Computed values

With r²SCAN, we obtain for monoclinic Y₆Te₂S(104̄) surface [P2₁/c, No. 14] a vacuum work function of 3.11 eV.